Compound & Symmetry & Case & Theory & Remark & Seebeck coefficient at 600 K and a carrier concentration of 1e+18 cm⁻³ [uV/K] & Seebeck coefficient at 600 K and a carrier concentration of 1e+19 cm⁻³ [uV/K] & Seebeck coefficient at 600 K and a carrier concentration of 1e+20 cm⁻³ [uV/K] & Seebeck coefficient at 600 K and a carrier concentration of 1e+21 cm⁻³ [uV/K] \\
\hline
KMnO4 & Pnma & holes & HSE06 with spin–orbit coupling & The holes are so heavy that they may hop rather than move in bands, which the calculation assumes & 812 & 614 & 415 & 220 \\
YO(OH) & P21/m & electrons & HSE06 with spin–orbit coupling & - & -494 & -299 & -126 & -73 \\